formula, symmetry, system, method, electron affinity [eV]
(11-20)-oriented Ca2Au2PSb surface, P3m1, 6.7 Å film, rev-vdW-DF2, 3.6
(010)-oriented HgZn2SSe2 surface, Imm2, 6.1 Å film, HISS, 3.8